bare Cu(111) surface, surface Cu atom (bonded to 9 Cu, and to W of the adsorbate; 0.1 Å above the adsorbate-free surface's top heavy atom; one of 3 alike) beside the adsorbed product of the step WCl4* → WCl3* + Cl* (earlier: WCl5 dissociates at its bond to Cl), surface coverage 1.14 nm⁻² by RPBE ΔSCF on r2SCAN+rVV10 geometries (remark: its lab check passed, but had no case like this; the product may have lower forms) → Cu 2p3/2 core-level binding energy relative to E_F (calibrated against one experimental peak) 932.60 eV, Cu 2p3/2 chemical shift referenced to the substrate's own Cu 2p3/2 line -0.21 eV